gallium nitride (GaN), platinum-for-gallium substitution, charge 0, spin 3/2, about C3v symmetry, nucleus: Ga with 4 N at 1.95 to 1.96 Å, 5.17 Å from the atom with the most spin | DD-PBE0 on HSE06 geometries | C$_Q$(⁶⁹Ga) 3.23 MHz | Voronoi spin population of the atom 0.001 electrons
beta-Ga2O3 (C2/m), F on O's site next to a vacancy of Ga, charge +1, spin 3/2, on the Ga site with 4 O at a mean 1.84 Å and the O site with 3 Ga at a mean 1.91 Å, about Cs symmetry, nucleus: Ga with 6 O at 1.91 to 2.12 Å, 4.51 Å from the atom with the most spin | PBEsol on HSE06 geometries (remark: the ground state is unsure) | C$_Q$(⁶⁹Ga) 13.4 MHz | Voronoi spin population of the atom -0.005 electrons
IGZO (InGaZnO$_4$) (P2/m), technetium-for-gallium substitution, Ga and Zn ordered in rows, charge +3, spin 1/2, about Cs symmetry, nucleus: Ga with 4 O at 1.84 to 1.91 Å, 3.3 Å from the atom with the most spin | HSE | C$_Q$(⁶⁹Ga) 11.5 MHz | EFG asymmetry parameter η 0.58 | Voronoi spin population of the atom 0.005 electrons | s contribution to the site's PAW-sphere spin magnetisation 0.002 electrons | spin-up minus spin-down p occupation in the atom's PAW sphere 0.003 electrons | d-orbital spin population in the atom's PAW sphere 0.001 electrons